DFT results

formula & space group & system & functional & remark & result \\
\hline
rhombohedral aluminium carbide & R-3m & (0001) plane strained biaxially by +1.5% & DFT-PBE & - & energy relative to the unstrained structure 6.534 meV/atom; mean biaxial stress (tension positive) 5.850 GPa \\
α-quartz silicon dioxide & - & (0001) plane strained biaxially by -0.75% & rigid-ion Morse (force field) & - & energy relative to the unstrained structure 0.424 meV/atom; mean biaxial stress (tension positive) -0.719 GPa \\
Li$_2$SbNbO$_6$ & R-3 & under uniaxial strain of +1% in the [11-20] direction & PW91 & doubtful: it includes the strain energy of another functional's geometry & energy relative to the unstrained structure -0.751 meV/atom \\
ordered Sn$_{0.2}$Si$_{0.3}$Ge$_{0.5}$ & Imm2 & (001) plane strained biaxially by -1% & DFT-PBE & - & energy relative to the unstrained structure 1.891 meV/atom; mean biaxial stress (tension positive) -1.159 GPa \\